With r²SCAN+rVV10, we obtain for zinc-blende-type AlN alloyed with Zn and Ti at cation fractions of 8.33% and 8.33%, respectively (zero stress, one Al40Zn4Ti4N48 special quasirandom structure (SQS)) (remark: not checked against measurements) a relative energy with respect to the wurtzite phase of 28.1 meV per formula unit.
Calculations on layered hexagonal (held flat) AlN with In on 25% of the cation sites, with the dopants confined to every second basal plane (stress-free, Al36In12N48 cell) with r2SCAN (remark: not checked against measurements) yield a relative energy with respect to the wurtzite phase of 391.4 meV per formula unit.
Calculations on GaN, layered hexagonal, buckling suppressed by constraint, cation-site dopants Zn (16.7%) and Hf (16.7%) (zero stress, one Ga32Zn8Hf8N48 special quasirandom structure (SQS)) with r2SCAN (remark: not checked against measurements) yield a relative energy with respect to the wurtzite phase of 290.1 meV per formula unit.
With r²SCAN+rVV10, we obtain for GaN, layered hexagonal, buckling suppressed by constraint, cation-site dopants Zn (12.5%) and Zr (12.5%) (zero stress, one Ga36Zn6Zr6N48 special quasirandom structure (SQS)) (remark: not checked against measurements) a relative energy with respect to the wurtzite phase of 310.0 meV per formula unit.
With r2SCAN, we obtain for rs-AlN doped with 6.25 cat.% Zn and compensated by V_N on 2.08% of the N sites (zero stress, one Al45Zn3N47 special quasirandom structure (SQS)) (remark: the same calculation in r2SCAN+rVV10 missed its lab check) a relative energy with respect to the wurtzite phase of 327.6 meV per formula unit.
Calculations on zinc blende ZnO doped with 50% Mg on the cation sites (zero stress, one Zn24Mg24O48 special quasirandom structure (SQS)) with PBEsol (remark: not checked against measurements) yield a relative energy with respect to the wurtzite phase of 32.1 meV per formula unit.
With HSE06 on r²SCAN+rVV10 geometries, we obtain for layered hexagonal (held flat) GaN with La on 25% of the cation sites (stress-free, one quasi-random Ga36La12N48 cell) (remark: not checked against measurements) a relative energy with respect to the wurtzite phase of 372.6 meV per formula unit.
Calculations on zinc blende GaN with Zn on 25% of the cation sites and Nb on 12.5% of the cation sites (stress-free, one quasi-random Ga30Zn12Nb6N48 cell) with LDA (remark: not checked against measurements) yield a relative energy with respect to the wurtzite phase of 38.3 meV per formula unit.
With PBEsol, we obtain for zinc and tantalum co-doped AlN, rocksalt phase, at 33.3% and 16.7% of the cation sites, respectively (zero stress, one Al24Zn16Ta8N48 special quasirandom structure (SQS)) (remark: the same calculation in r2SCAN+rVV10 missed its lab check) a relative energy with respect to the wurtzite phase of 212.4 meV per formula unit.
Calculations on rs-AlN with 16.7 cation% Sc (zero stress, one Al40Sc8N48 special quasirandom structure (SQS)) with r²SCAN+rVV10 (remark: this method missed its lab check) yield a relative energy with respect to the wurtzite phase of 225.9 meV per formula unit.
Calculations on zinc-blende Al0.75Sc0.25N doped with 6.25% Zn on the cation sublattice and compensated by 2.08% vacancies on the N sublattice (zero stress, one Al33Sc12Zn3N47 special quasirandom structure (SQS)) with HSE06 on r²SCAN+rVV10 geometries (remark: not checked against measurements) yield a relative energy with respect to the wurtzite phase of 106.9 meV per formula unit.
With r²SCAN+rVV10, we obtain for zinc blende GaN doped with 41.7% Y on the cation sites (zero stress, one Ga28Y20N48 special quasirandom structure (SQS)) (remark: not checked against measurements) a relative energy with respect to the wurtzite phase of 82.3 meV per formula unit.
Calculations on rs-GaN with 33.3 cation% Sc (zero stress, one Ga32Sc16N48 special quasirandom structure (SQS)) with PBEsol (remark: the same calculation in r2SCAN+rVV10 missed its lab check) yield a relative energy with respect to the wurtzite phase of 340.8 meV per formula unit.
With LDA, we obtain for GaN, layered hexagonal, buckling suppressed by constraint, cation-site dopants Zn (8.33%) and Si (8.33%) (zero stress, one Ga40Zn4Si4N48 special quasirandom structure (SQS)) (remark: not checked against measurements) a relative energy with respect to the wurtzite phase of 449.9 meV per formula unit.
Calculations on magnesium and titanium co-doped AlN, rocksalt phase, at 8.33% and 8.33% of the cation sites, respectively (zero stress, one Al40Mg4Ti4N48 special quasirandom structure (SQS)) with PBEsol (remark: the same calculation in r2SCAN+rVV10 missed its lab check) yield a relative energy with respect to the wurtzite phase of 106.5 meV per formula unit.
With r²SCAN+rVV10, we obtain for zinc blende ZnO with Sr on 4.17% of the cation sites (stress-free, one quasi-random Zn46Sr2O48 cell) (remark: not checked against measurements) a relative energy with respect to the wurtzite phase of 20.1 meV per formula unit.
With HSE06 on r²SCAN+rVV10 geometries, we obtain for halite-structured AlN with a cation-site Be occupancy of 4.17% and an anion-site O occupancy of 4.17% (zero stress, one Al46Be2N46O2 special quasirandom structure (SQS)) (remark: the same calculation in r2SCAN+rVV10 missed its lab check) a relative energy with respect to the wurtzite phase of 300.7 meV per formula unit.
With r2SCAN, we obtain for layered hexagonal Al0.75Sc0.25N doped with 4.17 cat% Lu, held flat (zero stress, one Al34Sc12Lu2N48 special quasirandom structure (SQS)) (remark: not checked against measurements) a relative energy with respect to the wurtzite phase of 129.4 meV per formula unit.
Calculations on rs-Al0.83Sc0.17N with 8.33 cation% Lu (zero stress, one Al36Sc8Lu4N48 special quasirandom structure (SQS)) with LDA (remark: the same calculation in r2SCAN+rVV10 missed its lab check) yield a relative energy with respect to the wurtzite phase of 103.5 meV per formula unit.
Calculations on zinc blende Al0.67Sc0.33N doped with 2.08% Gd on the cation sites (zero stress, one Al31Sc16GdN48 special quasirandom structure (SQS)) with HSE06 on r²SCAN+rVV10 geometries (remark: not checked against measurements) yield a relative energy with respect to the wurtzite phase of 115.0 meV per formula unit.
Calculations on layered hexagonal Al0.67Sc0.33N doped with 2.08 cat% Y, held flat (zero stress, one Al31Sc16YN48 special quasirandom structure (SQS)) with LDA (remark: not checked against measurements) yield a relative energy with respect to the wurtzite phase of 34.7 meV per formula unit.
With r²SCAN+rVV10, we obtain for rock salt ZnO with Cd on 41.7% of the cation sites (stress-free, one quasi-random Zn28Cd20O48 cell) (remark: this method missed its lab check) a relative energy with respect to the wurtzite phase of 59.0 meV per formula unit.
Calculations on zinc blende Ga0.75Sc0.25N doped with 25% Al on the cation sites (zero stress, one Ga24Sc12Al12N48 special quasirandom structure (SQS)) with r²SCAN+rVV10 (remark: not checked against measurements) yield a relative energy with respect to the wurtzite phase of 59.1 meV per formula unit.
Calculations on zinc blende AlN doped with 50% Cr on the cation sites (zero stress, one Al24Cr24N48 special quasirandom structure (SQS)) with r2SCAN (remark: not checked against measurements; an electronic state is unsure; a structure has almost no gap, so the k-mesh may be too coarse; sensitive to the k-mesh or electronic state) yield a relative energy with respect to the wurtzite phase of -30.7 meV per formula unit.